According to hybrid DFT (HSE06), AlSeCl (P2₁/c) has a calculated least direct gap of 4.99 eV.
At the r²SCAN+U level, Ca₂CoAlO₅ (P1) shows a calculated least direct gap of 0.86 eV.
According to hybrid DFT (HSE06), osarsite (OsAsS) (P2₁/c) has a calculated least direct gap of 2.16 eV.
According to r²SCAN+D4, ZnCN2 (Cm) has a calculated least direct gap of 3.15 eV.